First-principles data

With PBE, we obtain for KB2F7 (space group P-42_1m) a net magnetic moment of 0.0 μB/atom.

With r²SCAN+U+rVV10, we obtain for AgWF8 (space group P6_3mc) a net magnetic moment of 0.0 μB/atom.

With r2SCAN, we obtain for ScRuAl (space group Cmcm) a net magnetic moment of 0.0 μB/atom.

Calculations on CsCrF6 (space group R-3m) with r²SCAN+U (remark: the magnetic order is undecided) yield a net magnetic moment of 0.1 μB/atom.

With r²SCAN+rVV10, we obtain for BiI3 (space group P-31m) a net magnetic moment of 0.0 μB/atom.

Calculations on YBeB2 (space group Pbam) with r2SCAN yield a net magnetic moment of 0.0 μB/atom.

Calculations on epsilon-FeO(OH) with r²SCAN+rVV10 yield a net magnetic moment of 0.0 μB/atom.

Calculations on La3SbTe3 (space group R3c) with r²SCAN+rVV10 yield a net magnetic moment of 0.0 μB/atom.